Calculated properties

Task: estimate the DFT-PBE result for α-trisilicon tetranitride (+2.4% biaxial strain in the (0001) plane, other dimensions held).
Answer: mean biaxial stress (tension positive) 11.89 GPa

Task: estimate the DFT-PBE result for TaWCo6 (space group P-6m2) (-2% biaxial strain in the (10-10) plane).
Answer: mean biaxial stress (tension positive) -10.14 GPa

Q: What does DFT-PBEsol give for Sn5SiGe6 (space group P3m1, No. 156) (-3% biaxial strain in the (11-20) plane)?
A: The mean biaxial stress (tension positive) is -3.477 GPa.

Task: estimate the DFT-PBEsol result for ZrCo6Ge3Si3 (space group P-6m2, No. 187) (+2% biaxial strain in the (0001) plane, other dimensions held).
Answer: mean biaxial stress (tension positive) 8.048 GPa